DFT results

formula & case & method & remark & result \\
\hline
w-aluminium nitride & $\mathrm{Ge_{Al}}$-$\mathrm{O_{N}}$ pair, charge +1, spin 1/2, about Cs symmetry, nucleus: Al with 4 N at 1.87 to 1.90 Å, 6.31 Å from the atom with the most spin, mean of 2 alike & HSE06 & this charge is never the stable one & quadrupole coupling eQVzz/h of ²⁷Al 2.05 MHz; field-gradient asymmetry η 0.10; net spin on the atom (in its Voronoi cell) 0.002 electrons \\
sapphire (aluminum(III) oxide) & $\mathrm{Zn_{Al}}$-$\mathrm{V_{O}}$ pair, charge 0, spin 1/2, about C1 symmetry, nucleus: Al with 5 O at 1.83 to 1.95 Å, 3.09 Å from the atom with the most spin & DD-PBE0 on HSE06 geometries & - & quadrupole coupling eQVzz/h of ²⁷Al 7.10 MHz; net spin on the atom (in its Voronoi cell) 0.197 electrons \\